Task: estimate the r²SCAN result for neutral antisite gallium on the indium sublattice (site 3 of 4) in tetragonal In$_{9}$GaSn$_{2}$ (P4/mmm, no. 123) (24-atom cell, chemical potentials of the pure elements) (remark: doubtful: it includes the strain energy of another functional's geometry).
Answer: energy of formation 0.16 eV

Q: What does HSE give for a neutral O interstitial in Y2In5Sn (Pbam) (32-atom cell, from the pure elements) (remark: doubtful: it includes the strain energy of another functional's geometry)?
A: The energy of formation is -1.99 eV.

Task: estimate the GAM result for a neutral aluminum vacancy (6-fold site) in hexagonal Al$_{2}$O$_{3}$ (P6$_{3}$/mmc, no. 194) (40-atom simulation cell, Al-rich chemical potentials).
Answer: energy of formation 9.18 eV

Task: estimate the HSE result for a neutral S interstitial in HgZnS2 (Pm) (24-atom cell, from the pure elements) (remark: doubtful: it includes the strain energy of another functional's geometry).
Answer: energy of formation 2.13 eV

Q: What does SevenNet-l3i5 (machine-learned potential) give for a neutral As vacancy (site 2 of 4) in In5GaAs4Sb2 (Pmm2) (24-atom cell, from the pure elements)?
A: The energy of formation is 2.04 eV.

Q: What does HSE give for a neutral barium self-interstitial in tetragonal BaPt$_{2}$Ga$_{2}$ (I4/mmm, no. 139) (25-atom cell, chemical potentials of the pure elements) (remark: doubtful: it includes the strain energy of another functional's geometry)?
A: The energy of formation is 1.97 eV.

Q: What does DFT-LDA give for a neutral indium vacancy (site 2 of 3) in monoclinic CaAg$_{6}$In$_{6}$ (C2/m, no. 12) (26-atom cell, chemical potentials of the pure elements) (remark: doubtful: it includes the strain energy of another functional's geometry)?
A: The energy of formation is 1.50 eV.

Task: estimate the N12 result for a neutral He interstitial in Ca2AuGa (Fm-3m) (32-atom cell, from the pure elements) (remark: doubtful: it includes the strain energy of another functional's geometry).
Answer: energy of formation 1.67 eV

Q: What does N12 give for a neutral cobalt vacancy (site 2 of 2) in orthorhombic Co$_{4}$PtNi$_{3}$ (Pmma, no. 51) (32-atom cell, chemical potentials of the pure elements) (remark: doubtful: it includes the strain energy of another functional's geometry)?
A: The energy of formation is 1.65 eV.

Task: estimate the r²SCAN result for neutral antisite antimony on the indium sublattice in tetragonal InSbTe$_{2}$ (P4/mmm, no. 123) (32-atom cell, chemical potentials of the pure elements) (remark: doubtful).
Answer: energy of formation 1.01 eV

Q: What does SCAN+rVV10 give for a neutral germanium vacancy in tetragonal AgAlGeS$_{4}$ (I-4, no. 82) (35-atom cell, chemical potentials of the pure elements) (remark: doubtful: it includes the strain energy of another functional's geometry)?
A: The energy of formation is 3.46 eV.

Task: estimate the HSE result for neutral antisite antimony on the aluminum sublattice (site 2 of 3) in rhombohedral GaAl$_{5}$Sb$_{6}$ (R3, no. 146) (48-atom cell, chemical potentials of the pure elements) (remark: doubtful: it includes the strain energy of another functional's geometry).
Answer: energy of formation 1.97 eV

Task: estimate the HSE result for neutral antisite tellurium on the selenium sublattice (site 1 of 2) in trigonal Zn$_{3}$Se$_{2}$Te (P3m1, no. 156) (24-atom cell, chemical potentials of the pure elements) (remark: doubtful: it includes the strain energy of another functional's geometry).
Answer: energy of formation 0.62 eV

Task: estimate the GGA-PBEsol result for neutral antisite iridium on the scandium sublattice in orthorhombic Sc$_{2}$IrCrO$_{8}$ (Cmmm, no. 65) (24-atom cell, chemical potentials of the pure elements) (remark: doubtful).
Answer: energy of formation 5.87 eV

Task: estimate the SevenNet-0 (machine-learned potential) result for a neutral O vacancy (next to 1 Zn) in CdZn3SnO6 (R3m) (33-atom cell, from the pure elements).
Answer: energy of formation 2.78 eV

Q: What does HSE give for a neutral gallium vacancy (4-fold site) in tetragonal La$_{2}$Rh$_{4}$ZnGa$_{3}$ (P-4m2, no. 115) (30-atom cell, chemical potentials of the pure elements) (remark: doubtful: it includes the strain energy of another functional's geometry)?
A: The energy of formation is 2.42 eV.

Q: What does DFT-LDA give for neutral antisite gallium on the gold sublattice (site 4 of 4) in triclinic MgAu$_{8}$Ga$_{2}$ (P-1, no. 2) (33-atom cell, chemical potentials of the pure elements) (remark: doubtful: it includes the strain energy of another functional's geometry)?
A: The energy of formation is 0.10 eV.

Q: What does GGA-PBEsol give for neutral antisite tantalum on the ruthenium sublattice in cubic Ta$_{3}$Ru (Fm-3m, no. 225) (32-atom simulation cell, Ru-rich chemical potentials)?
A: The energy of formation is 0.80 eV.

Q: What does GGA-PBEsol give for a neutral iron vacancy (site 2 of 3) in orthorhombic Fe$_{3}$PdNi$_{4}$ (Pmma, no. 51) (32-atom cell, chemical potentials of the pure elements)?
A: The energy of formation is 1.89 eV.

Q: What does HSE give for a neutral mercury vacancy in trigonal LaPdHg (P31m, no. 157) (27-atom cell, chemical potentials of the pure elements) (remark: doubtful: it includes the strain energy of another functional's geometry)?
A: The energy of formation is 1.71 eV.

Q: What does vdW-DF2 give for neutral hydrogen at an interstitial site in hexagonal Ti$_{3}$InN$_{2}$ (P6$_{3}$/mmc, no. 194) (48-atom cell, chemical potentials of the pure elements) (remark: doubtful: it includes the strain energy of another functional's geometry)?
A: The energy of formation is 0.79 eV.

Q: What does GGA-PBEsol give for neutral antisite silicon on the vanadium sublattice (site 1 of 5) in orthorhombic V$_{12}$NiSi$_{3}$ (Pmmm, no. 47) (32-atom cell, chemical potentials of the pure elements)?
A: The energy of formation is -0.77 eV.

Task: estimate the r²SCAN result for a neutral oxygen vacancy in zircon-type HfSiO$_{4}$ (36-atom cell, chemical potentials of the pure elements).
Answer: energy of formation 6.26 eV

Q: What does GGA-PBEsol give for neutral copper at an interstitial site in orthorhombic Sr$_{2}$MnGaO$_{5}$ (Ima2, no. 46) (36-atom cell, chemical potentials of the pure elements)?
A: The energy of formation is 2.46 eV.

Q: What does r²SCAN give for a neutral Al vacancy in In2AlN2As (Imm2) (30-atom cell, from the pure elements)?
A: The energy of formation is 4.62 eV.

Task: estimate the r²SCAN result for neutral antisite hafnium on the titanium sublattice in tetragonal Hf$_{2}$Ti$_{2}$CN$_{3}$ (P4/mmm, no. 123) (32-atom cell, chemical potentials of the pure elements).
Answer: energy of formation -0.17 eV

Q: What does rVV10 give for a neutral B interstitial in Sb3Te2S (P-3m1) (48-atom cell, from the pure elements) (remark: doubtful)?
A: The energy of formation is 2.37 eV.

Task: estimate the SG4 result for a neutral N interstitial in BaCa (R-3m) (32-atom cell, Ca-rich) (remark: doubtful: it includes the strain energy of another functional's geometry).
Answer: energy of formation -1.46 eV

Q: What does optB88-vdW give for a neutral S vacancy (site 6 of 6) in Cd7HgS6Te2 (P3m1) (48-atom cell, from the pure elements) (remark: doubtful: it includes the strain energy of another functional's geometry)?
A: The energy of formation is 2.02 eV.

Q: What does vdW-DF2 give for a neutral Sb vacancy (site 1 of 2) in Sb2SnSe5 (P1) (32-atom cell, from the pure elements) (remark: doubtful: it includes the strain energy of another functional's geometry)?
A: The energy of formation is 0.98 eV.

Q: What does DFT-LDA give for a neutral silver vacancy in monoclinic CsAgSiAs$_{2}$ (C2/m, no. 12) (30-atom cell, chemical potentials of the pure elements) (remark: doubtful: it includes the strain energy of another functional's geometry)?
A: The energy of formation is 0.89 eV.

Q: What does BEEF-vdW give for neutral antisite iridium on the gallium sublattice (10-fold site) in rhombohedral ScIr$_{2}$Ga$_{4}$ (R-3m, no. 166) (49-atom cell, chemical potentials of the pure elements) (remark: doubtful: it includes the strain energy of another functional's geometry)?
A: The energy of formation is 0.74 eV.